r2SCAN+rVV10 gives HgCu$_2$Rb$_2$Cl$_6$ [C2/m, no. 12] a m$_e$* along b of 0.30 m_0, an electron mass 2° off the ab-plane normal of 0.42 m_0 and an electron effective mass at 2° from the a axis of 1.0 m_0.
DFT (r2SCAN) predicts that ScGeF7 [P21/m] has a m$_e$* along b of 1.5 m_0, an a-axis electron effective mass of 1.9 m_0 and an effective mass of electrons along the ab-plane normal of 30 m_0.
r2SCAN+U predicts that Li2AgUBr8 [P-1] has an electron mass 7° off the c-axis of 3.3 m_0 and a conduction-band effective mass 17° off the ac-plane normal of 22 m_0.
DFT (r2SCAN) predicts that In$_3$TlF$_{10}$ [Pmma, no. 51] has an a-axis electron effective mass of 0.69 m_0, an electron effective mass along the c axis of 1.4 m_0 and a m$_e$* along b of 2.0 m_0.
DFT (r2SCAN) predicts that Ag$_2$Ba$_2$TeSeF$_2$ [P4mm, no. 99] has a m$_e$* (∥ ab) of 0.32 m_0 and an electron effective mass along the c axis of 0.42 m_0.
DFT (r2SCAN) gives IrSrLiF$_6$ [P312, no. 149] a m$_e$* (∥ ab) of 11 m_0 and an electron effective mass along the c axis of 4.5 m_0.
DFT (r2SCAN) gives BeBaS$_2$ [Ama2, no. 40] an a-axis electron effective mass of 0.66 m_0, a m$_e$* along b of 1.8 m_0 and an electron effective mass along the c axis of 3.3 m_0.
r2SCAN+rVV10 predicts that MgGaAlTe3Se [P1] has an electron mass 16° off the ab-plane normal of 0.35 m_0, an electron effective mass at 18° from the a axis of 0.42 m_0 and an electron effective mass at 16° from [01$\bar{1}$] of 0.47 m_0.
r2SCAN+rVV10 gives C13H16AgBrN2 [P-1] an electron effective mass at 15° from [1$\bar{1}$0] of 5.3 m_0, an electron effective mass at 13° from [10$\bar{1}$] of 12 m_0 and an electron effective mass at 14° from [111] of 17 m_0.
r2SCAN+rVV10 gives Sr₂ZnBiAs [Cmc2₁] an electron effective mass along the c axis of 0.40 m_0, an a-axis electron effective mass of 0.51 m_0 and a m$_e$* along b of 2.5 m_0.
r2SCAN+rVV10 predicts that Sn$_4$SiS$_6$ [Cc, no. 9] has an electron effective mass at 16° from the a axis of 0.51 m_0, an electron mass 16° off the ab-plane normal of 2.8 m_0 and a m$_e$* along b of 5.5 m_0.
DFT (r2SCAN) gives BiCuOS (bismuth copper oxysulfide) [C222$_1$, no. 20] an electron effective mass along the c axis of 0.23 m_0, an a-axis electron effective mass of 0.23 m_0 and a m$_e$* along b of 4.7 m_0.